MnV5O12 (space group C2, monoclinic) / r²SCAN+U / E_form -2.36 eV atom⁻¹
Sn2GeAsP2 (space group Fmm2, orthorhombic) / r2SCAN / Fermi-level DOS projected onto Sn 5s orbitals (per eV per Sn atom) 0.10 / Fermi-level DOS projected onto Sn 5p orbitals (per eV per Sn atom) 0.16 / Fermi-level DOS projected onto Ge 4s orbitals (per eV per Ge atom) 0.11 / Fermi-level DOS projected onto Ge 4p orbitals (per eV per Ge atom) 0.18 / Fermi-level DOS projected onto As 4s orbitals (per eV per As atom) 0.034 / Fermi-level DOS projected onto As 4p orbitals (per eV per As atom) 0.21
Nb2BeGe (space group P21/m, monoclinic) / r2SCAN / σ_abs/V for a small spherical nanoparticle in water at λ = 400–700 nm 13 μm²/μm³ / σ_abs/V for a small spherical nanoparticle in water at λ = 700–1350 nm 5.0 μm²/μm³
TlInCr2O8·2H2O (space group C2/m, monoclinic) / r2SCAN / per-atom electron population of the occupied Tl(6s) states 1.9 / occupied Tl 6s band center relative to the valence band maximum -1.93 eV / per-atom electron population of the occupied Tl(6p) states 0.4 / occupied Tl 6p band center relative to the valence band maximum -3.12 eV / per-atom electron population of the occupied In(5s) states 0.5 / occupied In 5s band center relative to the valence band maximum -6.37 eV
C10H16N2S2 (space group C2/c, monoclinic) / r²SCAN+rVV10 / conduction-band density-of-states effective mass 5.7 m₀ / Nc at 300 K 3.4e+20 cm⁻³ / energy difference between the first and second conduction bands 0.07 eV / hole effective mass 8.7 m₀ / DOS effective mass m*_DOS (holes) 10 m₀ / NV (300 K) 8.5e+20 cm⁻³
BaLaCuTe2S (space group Cmcm) / r²SCAN + SOC / spin-splitting energy ΔE (VB) 0.00 meV / coefficient α of the SOC-induced valence-band spin splitting 0.00 eV Å / conduction-electron spin splitting 0.00 meV / k-linear conduction-band spin-splitting coefficient 0.00 eV Å
Sc5RhIr4 (space group P4/mmm, tetragonal) / r2SCAN / σ_abs/V for a small spherical nanoparticle in water at λ = 400–700 nm 24 μm²/μm³ / σ_abs/V for a small spherical nanoparticle in water at λ = 700–1350 nm 3.8 μm²/μm³
CaY2GaN (space group P4/mmm) / r2SCAN / theoretical band gap 0.00 eV